Computed values

With PBEsol with a finer k-mesh on r²SCAN+rVV10 geometries, we obtain for a capacitor at V = 0 (film: wurtzite Al0.67Sc0.33N (0001), both electrodes: TiN (111) with Ti termination) (8 cation planes thick, ordered alloy with zigzag chains of the rarer cation, rock-salt TiN strained to fit the film, abrupt single-domain model, with Al in place of all the outermost cations at its top interface, at the bottom electrode) (remark: the same calculation in r2SCAN+rVV10 missed its lab check; the electrode is strained by up to 5.6%; includes any change in the interface's bonding) a change in the electron barrier on polarization switching (pointing away from the electrode minus toward it) of -1.14 eV.
With RPBE on r²SCAN+rVV10 geometries, we obtain for a shorted capacitor of wurtzite Zn0.67Mg0.33O (0001) between Pd(111) electrodes (8 cation planes thick, ordered alloy with zigzag chains of the rarer cation, fcc Pd strained to fit the film, abrupt single-domain model) (remark: the same calculation in r2SCAN+rVV10 missed its lab check; sensitive to spin; includes any change in the interface's bonding) a change in the electron barrier on polarization switching (pointing away from the electrode minus toward it) of -0.18 eV.
Calculations on the Mo(110)/wz-Al0.67Sc0.33N(0001)/Mo(110) heterostructure under short-circuit conditions (8 cation planes thick, ordered alloy with zigzag chains of the rarer cation, bcc Mo strained to fit the film, abrupt single-domain model, with 1/3 N removed for each outermost cation at its top interface, at the top electrode) with LDA on r²SCAN+rVV10 geometries (remark: the same calculation in r2SCAN+rVV10 missed its lab check; includes any change in the interface's bonding) yield a change in the electron barrier on polarization switching (pointing away from the electrode minus toward it) of -0.16 eV.
Calculations on a Pca2_1 Hf0.5Zr0.5O2(111) ferroelectric capacitor with Ir(111) electrodes under short-circuit boundary conditions (6 cation planes thick, ordered alloy, fcc Ir strained to fit the film, abrupt single-domain model, polarization counted from cubic fluorite, with 1 O added for each outermost cation at its top interface, at the bottom electrode) with LDA on r²SCAN+rVV10 geometries (remark: the same calculation in r2SCAN+rVV10 missed its lab check; includes any change in the interface's bonding) yield a change in the electron barrier on polarization switching (pointing away from the electrode minus toward it) of -0.11 eV.
Calculations on a short-circuited IrO2(100)/Hf0.5Zr0.5O2(001)/IrO2(100) capacitor with a polar Pca2_1 film and O-terminated electrodes (8 cation planes thick, ordered alloy, rutile IrO2 strained to fit the film, abrupt single-domain model, polarization counted from cubic fluorite, with 1/2 O removed and 1/2 F added for each outermost cation at its top interface, at the top electrode) with PBEsol with a finer k-mesh on r²SCAN+rVV10 geometries (remark: the same calculation in r2SCAN+rVV10 missed its lab check; an electrode reconstructed; includes any change in the interface's bonding) yield a change in the electron barrier on polarization switching (pointing away from the electrode minus toward it) of 0.80 eV.
Calculations on ferroelectric orthorhombic (Pca2_1) Hf0.5Zr0.5O2(001) sandwiched between RuAl(110) electrodes under short-circuit conditions (8 cation planes thick, ordered alloy, CsCl-type RuAl strained to fit the film, abrupt single-domain model, polarization counted from cubic fluorite, with 1/2 O removed and 1/2 N added for each outermost cation at its top interface, at the top electrode) with spin-polarized r²SCAN+rVV10 on geometries relaxed without spin (remark: the same calculation in r2SCAN+rVV10 missed its lab check; includes any change in the interface's bonding) yield a change in the electron barrier on polarization switching (pointing away from the electrode minus toward it) of -0.02 eV.
With PBEsol with a finer k-mesh on r²SCAN+rVV10 geometries, we obtain for a short-circuited TiN(111)/ZrO2(001)/TiN(111) capacitor with a polar Pca2_1 film and Ti-terminated electrodes (8 cation planes thick, rock-salt TiN strained to fit the film, abrupt single-domain model, polarization counted from cubic fluorite, with 1/2 H added for each outermost cation at its top interface, at the top electrode) (remark: the same calculation in r2SCAN+rVV10 missed its lab check; a band edge is near the Fermi level in r2SCAN+rVV10, so carriers may spill into the film; electrons in the film probably pin an interface's barrier; includes any change in the interface's bonding) a change in the electron barrier on polarization switching (pointing away from the electrode minus toward it) of 0.08 eV.
Calculations on an orthorhombic (Pca2_1) Hf0.5Zr0.5O2(001) ferroelectric capacitor with W(110) electrodes at zero bias (8 cation planes thick, ordered alloy, bcc W strained to fit the film, abrupt single-domain model, polarization counted from cubic fluorite, with Sc in place of all the outermost cations and 1/2 O removed for each outermost cation at its top interface, at the bottom electrode) with PBEsol with a finer k-mesh on r²SCAN+rVV10 geometries (remark: the same calculation in r2SCAN+rVV10 missed its lab check; includes any change in the interface's bonding) yield a change in the electron barrier on polarization switching (pointing away from the electrode minus toward it) of -0.58 eV.
Calculations on an orthorhombic (Pca2_1) ZrO2(111) ferroelectric capacitor with Ru(0001) electrodes at zero bias (6 cation planes thick, hcp Ru strained to fit the film, abrupt single-domain model, polarization counted from cubic fluorite, with 1/2 O removed and 1/2 N added for each outermost cation at its top interface, at the bottom electrode) with RPBE on r²SCAN+rVV10 geometries (remark: the same calculation in r2SCAN+rVV10 missed its lab check; includes any change in the interface's bonding) yield a change in the electron barrier on polarization switching (pointing away from the electrode minus toward it) of -0.24 eV.
Calculations on a short-circuited HfN(111)/Hf0.5Zr0.5O2(001)/HfN(111) capacitor with a polar Pca2_1 film and Hf-terminated electrodes (tFE = 8 cation layers, ordered cations, B1-HfN strained to the FE lattice, abrupt monodomain model, P vs. cubic fluorite) with LDA on r²SCAN+rVV10 geometries (remark: the same calculation in r2SCAN+rVV10 missed its lab check; the electrode is strained by up to 5.3%; includes any change in the interface's bonding) yield a change in the electron barrier on polarization switching (pointing away from the electrode minus toward it) of 0.45 eV.
With PBEsol with a finer k-mesh on r²SCAN+rVV10 geometries, we obtain for a short-circuited TiC(111)/Hf0.5Zr0.5O2(001)/TiC(111) capacitor with a polar Pca2_1 film and Ti-terminated electrodes (tFE = 8 cation layers, ordered cations, B1-TiC strained to the FE lattice, abrupt monodomain model, P vs. cubic fluorite) (remark: the same calculation in r2SCAN+rVV10 missed its lab check; includes any change in the interface's bonding) a change in the electron barrier on polarization switching (pointing away from the electrode minus toward it) of 0.40 eV.
Calculations on a (001)-oriented tetragonal PbZr0.5Ti0.5O3 film (P4mm) sandwiched between shorted oxygen-terminated IrO2(101) electrodes (11 cation planes thick, ending in PbO, ordered alloy, rutile IrO2 strained to fit the film, single domain) with TASK on r²SCAN+rVV10 geometries (remark: the same calculation in r2SCAN+rVV10 missed its lab check; the electrode is strained by up to 5.9%; an interface reacted; includes any change in the interface's bonding) yield a change in the electron barrier on polarization switching (pointing away from the electrode minus toward it) of 0.60 eV.
Calculations on a capacitor stack at 0 V (film: wurtzite Al0.67Sc0.33N (0001), both electrodes: Ru (0001)) (8 cation planes thick, ordered alloy with zigzag chains of the rarer cation, hcp Ru strained to fit the film, abrupt single-domain model, with 2/3 N added for each outermost cation at its top interface, at the top electrode) with r²SCAN+rVV10 (remark: this method missed its lab check; includes any change in the interface's bonding) yield a change in the electron barrier on polarization switching (pointing away from the electrode minus toward it) of 0.32 eV and an effective screening length of 0.014 Å.
Calculations on a shorted capacitor of wurtzite ZnO (0001) between N-ended MoN(0001) electrodes (8 cation planes thick, NiAs-type MoN strained to fit the film, abrupt single-domain model) with RPBE on r²SCAN+rVV10 geometries (remark: the same calculation in r2SCAN+rVV10 missed its lab check; an electrode reconstructed; carriers spilled into the film in r2SCAN+rVV10, so barriers and fields reflect a pinned band edge, not the interface; includes any change in the interface's bonding) yield a change in the electron barrier on polarization switching (pointing away from the electrode minus toward it) of 0.49 eV.
With RPBE on r²SCAN+rVV10 geometries, we obtain for a shorted capacitor of polar (Pca21) Hf0.5Zr0.5O2 (001) between Mo(110) electrodes (8 cation planes thick, ordered alloy, bcc Mo strained to fit the film, abrupt single-domain model, polarization counted from cubic fluorite, with Pt in place of the metal of the electrode's first plane at its top interface, at the top electrode) (remark: the same calculation in r2SCAN+rVV10 missed its lab check; an electrode reconstructed; includes any change in the interface's bonding) a change in the electron barrier on polarization switching (pointing away from the electrode minus toward it) of -0.96 eV.
With LDA on r²SCAN+rVV10 geometries, we obtain for an orthorhombic (Pca2_1) ZrO2(001) ferroelectric capacitor with W(110) electrodes at zero bias (8 cation planes thick, bcc W strained to fit the film, abrupt single-domain model, polarization counted from cubic fluorite, with 1/2 O removed and 1/2 F added for each outermost cation at its top interface, at the bottom electrode) (remark: the same calculation in r2SCAN+rVV10 missed its lab check; includes any change in the interface's bonding) a change in the electron barrier on polarization switching (pointing away from the electrode minus toward it) of -0.31 eV.
With LDA on r²SCAN+rVV10 geometries, we obtain for a short-circuited TaC(111)/Hf0.5Zr0.5O2(001)/TaC(111) capacitor with a polar Pca2_1 film and Ta-terminated electrodes (tFE = 8 cation layers, ordered cations, B1-TaC strained to the FE lattice, abrupt monodomain model, P vs. cubic fluorite) (remark: the same calculation in r2SCAN+rVV10 missed its lab check; includes any change in the interface's bonding) a change in the electron barrier on polarization switching (pointing away from the electrode minus toward it) of -0.71 eV.
Calculations on a Pca2_1 Hf0.5Zr0.5O2(111) ferroelectric capacitor with Pt(111) electrodes under short-circuit boundary conditions (6 cation planes thick, ordered alloy, fcc Pt strained to fit the film, abrupt single-domain model, polarization counted from cubic fluorite, with 1/2 H added for each outermost cation at its top interface, at the bottom electrode) with PBEsol with a finer k-mesh on r²SCAN+rVV10 geometries (remark: the same calculation in r2SCAN+rVV10 missed its lab check; an electrode reconstructed; includes any change in the interface's bonding) yield a change in the electron barrier on polarization switching (pointing away from the electrode minus toward it) of 0.06 eV.
Calculations on a capacitor at V = 0 (film: wurtzite Zn0.67Mg0.33O (0001), both electrodes: CoSi2 (111) with Si termination) (8 cation planes thick, ordered alloy with zigzag chains of the rarer cation, fluorite-type CoSi2 strained to fit the film, single domain) with PBEsol with a finer k-mesh on r²SCAN+rVV10 geometries (remark: the same calculation in r2SCAN+rVV10 missed its lab check; an electrode reconstructed; an interface reacted; a band edge is near the Fermi level in r2SCAN+rVV10, so carriers may spill into the film; includes any change in the interface's bonding) yield a change in the electron barrier on polarization switching (pointing away from the electrode minus toward it) of -0.31 eV.
With PBEsol with a finer k-mesh on r²SCAN+rVV10 geometries, we obtain for a shorted capacitor of wurtzite AlN (0001) on Pt(111) and under Ti-ended TiN(111) (8 cation planes thick, fcc Pt and rock-salt TiN strained to fit the film, abrupt single-domain model, at the top electrode) (remark: the same calculation in r2SCAN+rVV10 missed its lab check; an electrode reconstructed; includes any change in the interface's bonding) a change in the electron barrier on polarization switching (pointing away from the electrode minus toward it) of -0.34 eV.
With PBEsol with a finer k-mesh on r²SCAN+rVV10 geometries, we obtain for a short-circuited TiN(111)/Hf0.5Zr0.5O2(001)/TiN(111) capacitor with a polar Pca2_1 film and Ti-terminated electrodes (8 cation planes thick, ordered alloy, rock-salt TiN strained to fit the film, abrupt single-domain model, polarization counted from cubic fluorite, with 1/2 O removed for each outermost cation at its top interface, at the bottom electrode) (remark: the same calculation in r2SCAN+rVV10 missed its lab check; includes any change in the interface's bonding) a change in the electron barrier on polarization switching (pointing away from the electrode minus toward it) of 0.50 eV.
With RPBE on r²SCAN+rVV10 geometries, we obtain for a shorted capacitor of wurtzite Al0.67Sc0.33N (0001) between a platinum (111) bottom electrode and a tungsten (110) top electrode (8 cation planes thick, ordered alloy with zigzag chains of the rarer cation, fcc Pt and bcc W strained to fit the film, abrupt single-domain model, at the bottom electrode) (remark: the same calculation in r2SCAN+rVV10 missed its lab check; an electrode reconstructed; includes any change in the interface's bonding) a change in the electron barrier on polarization switching (pointing away from the electrode minus toward it) of -0.40 eV.
Calculations on the W(110)/wz-Al0.67Sc0.33N(0001)/W(110) heterostructure under short-circuit conditions (t = 10 cation layers, ordered zigzag chains of minority cations, bcc W strained to film, monodomain, abrupt interfaces) with RPBE on r²SCAN+rVV10 geometries (remark: the same calculation in r2SCAN+rVV10 missed its lab check; includes any change in the interface's bonding) yield a change in the electron barrier on polarization switching (pointing away from the electrode minus toward it) of -0.50 eV.
With PBEsol on r²SCAN+rVV10 geometries, we obtain for a capacitor at V = 0 (film: wurtzite Al0.86Sc0.14N (0001), both electrodes: VN (111) with N termination) (ferroelectric: 8 cation layers, single domain, ordering: zigzag minority-cation chains, electrodes: rock-salt VN strained to the ferroelectric, interfaces: abrupt) (remark: the same calculation in r2SCAN+rVV10 missed its lab check; an electrode reconstructed; includes any change in the interface's bonding) a change in the electron barrier on polarization switching (pointing away from the electrode minus toward it) of -0.14 eV.